Calculations on H2O on a NiSi(010) surface terminated by both Ni and Si atoms (indexed with b < a < c) with optB88-vdW//rev-vdW-DF2 (remark: the same calculation in rev-vdW-DF2 missed its lab check) yield an adsorption energy (negative if bound) of -0.57 eV. Calculations on Hf(OEt)4 adsorbed on Si0.5Ge0.5(100)-(2×1), with one H on each dimer atom (coverage 0.41 per nm², intact) with r2SCAN+rVV10 (remark: one random arrangement of the alloy; at best metastable, as a reacted form is lower in r2SCAN+rVV10) yield a shortest nonbonded distance from adsorbate Hf to surface H of 2.97 Å, a largest change in Hf-O bond length on adsorption of 0.034 Å and a largest change in C-O bond length on adsorption of 0.013 Å. With scalar-relativistic r2SCAN, we obtain for an isolated pair of neutral Cd and In atoms (lowest electronic state found) an energy of the next electron configuration found above the lowest (0.35 Å apart) of 0.40 eV, an energy of the next electron configuration found above the lowest (0.4 Å apart) of 0.62 eV, an energy of the next electron configuration found above the lowest (0.45 Å apart) of 0.59 eV, an energy of the next electron configuration found above the lowest (0.5 Å apart) of 0.06 eV, an energy of the next electron configuration found above the lowest (1 Å apart) of 0.03 eV and an energy of the next electron configuration found above the lowest (1.2 Å apart) of 0.88 eV. Calculations on a surface Rh atom (bonded to 9 Rh, and to N and 3 Si of the adsorbate; level with the adsorbate-free surface's top heavy atom) beside reacted trisilylamine (split into H3NSi3 (on Rh) and 6 × H (on Rh)) on bare Rh(111) slab (coverage 1.01 per nm²) with RPBE ΔSCF on r2SCAN+rVV10 geometries (remark: its lab check passed, but had no case like this; other products may be lower) yield a core-level Rh 3d5/2 binding energy (from the Fermi level, calibrated to one measured line) of 307.36 eV and a core-level Rh 3d5/2 binding-energy shift (relative to the substrate's own line) of 0.14 eV. With r2SCAN+rVV10, we obtain for (cyclopentadienyl)trimethoxohafnium adsorbed on native oxide of Co metal (wurtzite CoO(0001) model, 5.7 bridging OH groups per nm²) (1.40 nm² cell) (remark: not checked against measurements; includes a rearrangement of the surface) a molecular adsorption energy (negative if bound) of -2.25 eV. Calculations on an O atom (neighbours Ga at 1.81 Å (which has 4 O), Ga at 1.89 Å (4 O), Zn at 2.04 Å (4 O)) in low-density non-crystalline InGaZnO4 (mass density 4.75 g/cm³) (defect-free, quenched sample 4, 1 eV broadening, energy scale calibrated to ZnO's measured peak) with LAK with a full core hole on r2SCAN geometries (remark: not checked against measurements; a learned potential made the glass) yield a peak cross-section of the O K-edge absorption (the only peak) of 1.20 Mb. Calculations on an In atom (bonded to 5 O at 2.04 to 2.22 Å; 0.2 Å into the amorphous SiO2 from the interface) in a stack of a-SiO2-coated a-InGaZnO4 (model structure 2) with HSE06 (remark: one small model of the interface) yield an intrinsic-atomic-orbital (IAO) charge of In (ground state) of 1.30 e. Calculations on the reaction Co(iPr-amd)2* → Co(CH3CH(CH3)NC(CH2)NCH(CH3)CH3)(iPr-amd)* + H* on Si-terminated CoSi2(111) (iPr-amd: N,N'-diisopropylacetamidinate) with harmonic transition-state theory on r2SCAN+rVV10//rev-vdW-DF2 (remark: the same calculation in rev-vdW-DF2 missed its lab check on barriers; may be bound too weakly, as this method favours another spin) yield a log10 of the forward rate constant in s⁻¹ (200 °C) of 4.9, a log10 of the forward rate constant in s⁻¹ (300 °C) of 6.2, a log10 of the forward rate constant in s⁻¹ (400 °C) of 7.2, a log10 of the backward rate constant in s⁻¹ (300 °C, per site at unit coverages) of -2.7 and a log10 of the reaction probability per collision from the gas (300 °C) of 0.0. With r2SCAN + transition-state theory, we obtain for oxygen vacancy in 3:2:1 amorphous In-Ga-Zn oxide (In:Ga:Zn cation ratio) (174-atom sample no. 2) (remark: a learned potential made the glass; not checked against measurements; corrected for the glass's own relaxation) a log10 of the defect's diffusivity in cm²/s (charge +2, at 100 °C) of -19.4, a log10 of the defect's diffusivity in cm²/s (charge +2, at 200 °C) of -15.7, a log10 of the defect's diffusivity in cm²/s (charge +2, at 300 °C) of -13.2 and a log10 of the defect's diffusivity in cm²/s (charge +2, at 400 °C) of -11.5. Calculations on the point defect F_i in VSi2 in P6222, no. 180 with PBEsol + defect scattering theory (remark: not checked against measurements; only the initial slope, as a whole at.% may add far less) yield a residual resistivity in the dilute limit (averaged over directions) of 47.5 μΩ cm per at.%. Calculations on one Kr atom in a-C:H (36 at.% H, C96H54) (at one cell's bottleneck, centred 1.64 Å from the nearest atom of the undisturbed glass, closest contact Kr to H 2.14 Å) with r2SCAN+rVV10 (remark: the glass is a bond-switching model) yield a length of the hop over the barrier of 5.6 Å, a largest net move of an atom of the glass in the hop over the barrier of 0.6 Å, a barrier of that single hop from its shallower side (at coarser settings) of 1.77 eV and a barrier of that single hop from its deeper side (at coarser settings) of 2.79 eV. Calculations on the gas-phase reaction WCl5(OH2)⁻ → WCl4(OH2) + Cl⁻ with ωB97M-V//ωB97X-D3(BJ) (remark: not checked against measurements) yield a dissociation energy at 0 K of 2.50 eV. With transition-state theory on r2SCAN-D4//ωB97M-V, we obtain for the gas-phase reaction Ir(MeCp)(cod) + NH3 → Ir(NH2)(cod) + MeCpH (cod: 1,5-cyclooctadiene) (remark: not checked against measurements; the saddle lies below the separated products; a species has a lower, rearranged form; the barrier from the reactants' complex may be much higher) a log10 of the rate per molecule in s⁻¹ under 100 Pa of the co-reactant (200 °C) of -13.7, a log10 of the rate per molecule in s⁻¹ under 100 Pa of the co-reactant (300 °C) of -9.7 and a log10 of the rate per molecule in s⁻¹ under 100 Pa of the co-reactant (400 °C) of -6.8. With r2SCAN ΔSCF on r2SCAN+rVV10 geometries, we obtain for a C atom (in C2H5Al; bonded to 2 H, C and Al) of the adsorbed product of the step O-H* + O-AlEt2* → (O)2AlEt* + C2H6 (earlier: AlEt3 monomer binds at O-H and loses Et as C2H6) on hydroxylated α-Al2O3(0001) termination with 15.3 μ-OH/nm² (coverage 0.73 per nm²) (remark: not checked against measurements; the product may have lower forms) a core-level C 1s binding-energy shift (relative to C bonded to 2 H, C and Al in gaseous AlEt3) of -1.25 eV, an initial-state part of the C 1s shift (relative to C bonded to 2 H, C and Al in gaseous AlEt3) of -0.65 eV and a final-state (screening) part of the C 1s shift (relative to C bonded to 2 H, C and Al in gaseous AlEt3) of -0.60 eV. Calculations on polar orthorhombic (Pca21) Hf0.5Zr0.5O2 with Te on 3.12% of the cation sites (stress-free, one quasi-random Zr16Hf15TeO64 cell, uniform polarization reversal with the polar and spacer layers swapping roles) with r2SCAN+rVV10 (remark: not checked against measurements) yield an energy of the reversed state relative to the start, with the dopants left in place of 0.2 meV per formula unit and a spontaneous polarization (half the charge switched along c) of 51.9 μC/cm². Calculations on adsorbed Ta cluster of size n = 3 on Ir(111) (lowest form found, unreacted with the surface) with PBEsol (remark: the same calculation in r2SCAN+rVV10 missed its lab check) yield a binding energy per atom against isolated adatoms (positive if bound) of -0.35 eV, an energy to detach one atom as an isolated adatom of -0.53 eV, an energy per atom relative to the bulk metal of 0.48 eV and a binding energy per atom against free atoms (positive if bound) of 8.45 eV.